Computed values

Li3Ti2Hf in #123
functional: optB88-vdW
remark: doubtful: it includes the strain energy of another functional's geometry
E_f: 0.5 eV per atom

Rb2MgICl3 in Immm
functional: LDA
E_f: -1.9 eV per atom

GeSi2C3 in #156
functional: r²SCAN-L
E_f: -0.1 eV per atom

AlAuPt2 in #123
functional: r²SCAN+rVV10
E_f: -0.6 eV per atom

AgCdBaGe2 in #119
functional: PBEsol
E_f: -0.4 eV per atom

ZrMgO3 in #167
functional: HSE06
E_f: -3.2 eV per atom

CdRb2Br4 in #139
functional: LDA
remark: doubtful: it includes the strain energy of another functional's geometry
E_f: -1.6 eV per atom

Ga3Al2P3Se3 in #6
functional: LDA
E_f: -0.6 eV per atom

Zn2CdRbKSe4 in #8
functional: PBEsol
E_f: -0.8 eV per atom

Hf2MoAl3 in R-3m
functional: r2SCAN
E_f: -0.5 eV per atom

hR24-WB3
functional: WC
E_f: -0.3 eV per atom

Rb4GaI5 in I4
functional: MACE-MPA-0 (machine-learned potential)
E_f: -1.4 eV per atom

Mg4SO3 in #38
functional: r2SCAN
E_f: -2.4 eV per atom

AlZnNi4Zr2 in #164
functional: PET-OMat-S (machine-learned potential)
E_f: -0.5 eV per atom

SnVS2Se2 in #164
functional: LDA
remark: doubtful: it includes the strain energy of another functional's geometry
E_f: -0.5 eV per atom

RhMn3 in #221
functional: rSCAN
remark: doubtful: a missing or small moment may come from starting with too little spin, or none
E_f: 0.4 eV per atom

RhCaAs in #187
functional: PBEsol+SOC
remark: doubtful: it includes the strain energy of another functional's geometry
E_f: -0.8 eV per atom

YLa2K3Te6 in #12
functional: PET-OMAD-S (machine-learned potential)
E_f: -1.3 eV per atom

BaAg2GeS4 in I222
functional: PBEsol
E_f: -0.8 eV per atom

AuZr2 in #12
functional: MS-PBEl
remark: doubtful: it includes the strain energy of another functional's geometry
E_f: -0.5 eV per atom

InScO3 in #31
functional: rev-vdW-DF2
remark: doubtful: it includes the strain energy of another functional's geometry
E_f: -2.6 eV per atom

KSi in #156
functional: rev-vdW-DF2
E_f: 0.0 eV per atom

CdCN2 in I-4m2
functional: r2SCAN
E_f: 0.0 eV per atom

Pb3In4GeTe4 in #8
functional: r²SCAN+rVV10
E_f: -0.2 eV per atom